First-principles data

At the Boltzmann equation in PET-MAD, on a structure that the potential relaxed and DFT didn't level, chalcopyrite MgSiN₂ [I4̄2d] (temperature: 300) shows a mean lattice thermal conductivity at 300 K by the Boltzmann equation in a learned potential of 54.91 W/(m K), a lattice thermal conductivity in its best direction at 300 K by the Boltzmann equation in a learned potential of 56.60 W/(m K), a lattice thermal conductivity in its worst direction at 300 K by the Boltzmann equation in a learned potential of 51.54 W/(m K), a ratio of the best direction's lattice thermal conductivity to the worst's at 300 K by the Boltzmann equation in a learned potential of 1.10, a mean lattice thermal conductivity with one isotope of each element at 300 K by the Boltzmann equation in a learned potential of 58.48 W/(m K) and a mean width of the phonons, as a share of their frequency, at 300 K by the Boltzmann equation in a learned potential of 0.39 %. Experiment gives MgSiN2 (Pna21) a thermal conductivity of 23 W/(m K) (ceramic, 300 K).